Q: What does HISS give for FeV2TeO5 (space group Cm)?
A: The net spin moment is 0.67 μ_B/atom.

Q: What does LDA give for V2Mn3CoSn2 (space group R3m)?
A: The calculated Eg is 0.00 eV.

Q: What does PET-OMAD-S (machine-learned potential) give for BaAl2PbO6 (space group P21/c) (at 2.5 GPa)?
A: The cell volume per atom is 13.7 A^3/atom.

Task: estimate the r²SCAN result for tetragonal In1 Pt2 Y2 (space group P4/mbm) (ε_biax = -1.5% in the (001) plane).
Answer: length of lattice vector a 7.649 Å, unit-cell edge length c 3.709 Å, theoretical density 10.45 g/cm^3, mean nearest-neighbour distance 2.864 Å, smallest first-neighbour distance of yttrium 2.834 Å and maximum first-shell bond length around yttrium 2.978 Å

Q: What does r²SCAN give for Hg2STe (space group I-42d)?
A: The GH is 14.07 GPa, the Young's modulus E in the Hill approximation is 38.45 GPa, the c11 is 58.60 GPa, the c12 is 42.47 GPa, the c13 is 43.01 GPa and the c33 is 58.48 GPa.

Q: What does LDA give for Cs4CrTe4 (space group I-42m)?
A: The calculated Eg is 0.35 eV.

Task: estimate the rVV10 result for orthorhombic C14H8ClNO2 (space group P212121) (remark: without LO-TO splitting).
Answer: top zone-centre optical mode 3138 cm^-1

Q: What does r²SCAN+rVV10 give for tetragonal Co5 P2 Y2 (space group P4/mmm)?
A: The ΔEf is -0.49 eV per atom.

Q: What does HSE06 give for tetragonal Al4 Nb2 Sc1 (space group I4/mmm) (in the LuNb2Al4 lattice)?
A: The calculated Eg is 0.00 eV.

Q: What does HSE06 give for orthorhombic La1 Lu1 Se3 (space group Pnma)?
A: The ΔEf is -2.19 eV per atom.

Q: What does r²SCAN give for trigonal Ba3 O9 Ta1 Ti2 (space group P-3m1)?
A: The N(E) within ~0.4 eV of EF is 0.226 states/eV per atom.

Task: estimate the HSE06 result for orthorhombic Ag1 F5 Mg2 (space group Cmcm) (ε_biax = -2% in the (001) plane).
Answer: cell volume per atom 12.4 A^3/atom